First-principles data

Formula & Space group & Theory & Remark & Highest phonon wavenumber at q = 0 (without LO–TO splitting) [cm-1] \\
\hline
intermetallic Ag$_{5}$Cu & Cm & PET-MAD-S 1.6 (machine-learned potential) & without LO-TO splitting & 178 \\
intermetallic Ba$_{6}$Au$_{2}$Al & Fmmm & PBEsol & without LO-TO splitting & 177 \\
intermetallic Ti$_{4}$In & Immm & PET-MAD-S 1.6 (machine-learned potential) & without LO-TO splitting & 237 \\
Fr$_{2}$HgF$_{2}$Cl$_{2}$ & I4/mmm & PET-MAD-S 1.6 (machine-learned potential) & without LO-TO splitting & 215 \\
intermetallic NiAgAl$_{2}$ & P4/mmm & MACE-MPA-0 (machine-learned potential) & without LO-TO splitting & 305 \\
intermetallic ZrIrCuAl & F-43m & PET-OMat-S (machine-learned potential) & without LO-TO splitting & 253 \\
intermetallic Co$_{2}$PdNi$_{4}$ & R3m & SevenNet-l3i5 (machine-learned potential) & without LO-TO splitting & 364 \\
Zr6SiSb2 & P-62m & PBEsol & without LO-TO splitting & 422 \\